Simulation summary

AuAs [Cmcm], same cell size and shape as AuSb by r²SCAN (remark: without LO-TO splitting) → top zone-centre optical mode 147 cm⁻¹
Al₃NPAs [P3m1], ε_biax = +0.5% in the (11-20) plane by r²SCAN (remark: without LO-TO splitting) → top zone-centre optical mode 688 cm⁻¹
Cd7S3SeTe3 [R3m] by r²SCAN (remark: without LO-TO splitting) → top zone-centre optical mode 285 cm⁻¹
orthorhombic Bi₂SiO₅ [Cmc2₁], ε_[100] = -1%, uniaxial by GGA-PBEsol (remark: without LO-TO splitting) → top zone-centre optical mode 1004 cm⁻¹
ordered LiZnAs₀.₅P₀.₅ [Cm], ε_[100] = +1.2%, uniaxial by GGA-PBEsol (remark: without LO-TO splitting) → top zone-centre optical mode 338 cm⁻¹
MgSnSeO6 [P312] by GGA-PBEsol (remark: without LO-TO splitting) → top zone-centre optical mode 651 cm⁻¹
L12 TiPt₃ [Pm-3m], ε_[111] = -1%, uniaxial by EAM (force field) (remark: without LO-TO splitting) → top zone-centre optical mode 248 cm⁻¹
Cu₂GeO₃ [Cc] by MACE-MPA-0+D3(BJ) (machine-learned potential) (remark: without LO-TO splitting) → top zone-centre optical mode 703 cm⁻¹
BeSnSSe [P3m1] by GGA-PBEsol (remark: without LO-TO splitting) → top zone-centre optical mode 578 cm⁻¹
Sr₃TaVO₈ [R3m] by r²SCAN (remark: without LO-TO splitting) → top zone-centre optical mode 927 cm⁻¹
LaSc5O9 [Cm] by r²SCAN (remark: without LO-TO splitting) → top zone-centre optical mode 675 cm⁻¹
BiScO₃ [R-3] by HSE06+D3(BJ) (remark: without LO-TO splitting) → top zone-centre optical mode 602 cm⁻¹
Nb₂Ti₂C₃ [R3m] by PET-OMAD-S (machine-learned potential) (remark: without LO-TO splitting) → top zone-centre optical mode 706 cm⁻¹
Al₃PAs₂ [P6₃mc] by r²SCAN (remark: without LO-TO splitting) → top zone-centre optical mode 458 cm⁻¹
ordered MoGe₀.₂₅Sn₀.₇₅ [P-6m2] by MACE-MPA-0 (machine-learned potential) (remark: doubtful: it relaxed to a cell whose proportions differ from the given one's by over 8%; without LO-TO splitting) → top zone-centre optical mode 178 cm⁻¹
Ga2Al2Te3S3 [Cm] by rVV10 (remark: without LO-TO splitting) → top zone-centre optical mode 347 cm⁻¹